HfCr3Al2C2 (P3m1, no. 156) was studied in DFT (r2SCAN), where its ΔH_f equals -0.2 eV atom⁻¹.

Within DFT-PBEsol, PbNb2S6 (P-31m, no. 162) is found to have a lowest zone-centre optic mode frequency (negative when imaginary) of -108.7 cm-1.

Within DFT-PBEsol, NbMo (Pm-3m, no. 221) is found to have a density of states within about 0.2 eV of the Fermi energy of 0.565 states/eV per atom and a Fermi velocity averaged over the Fermi surface of 8.646 10⁵ m/s.

Within BEEF-vdW, InBPSb (P3m1) is found to have a computed energy gap of 0.3 eV.